I4/mmm TiAl3(112) on P42/nmc ZrO2(100)
functional: r2SCAN+rVV10
remark: this method failed a lab check: work of separation
ideal work of separation: 1.41 J/m2

Fm-3m ScB12(100) on Fm-3m ZrN(100)
functional: r2SCAN+rVV10
ideal work of separation: 2.79 J/m2
minimum distance across the interface d_min: 1.59 Å
V_CPD: 2.80 eV

Ta-terminated ε-TaN-type TaN(0001)–Cu(111) interface
functional: r2SCAN+rVV10
ideal work of separation: 4.74 J/m2
W_ad (capped at 2γ_metal): 3.71 J/m2
Young's contact angle: 0 degrees
metal–substrate distance: 1.94 Å

Co(0001) (P63/mmc) grown on Cu(111) (Fm-3m)
functional: r2SCAN+rVV10
ideal work of separation: 4.06 J/m2
minimum distance across the interface d_min: 2.52 Å
V_CPD: 0.02 eV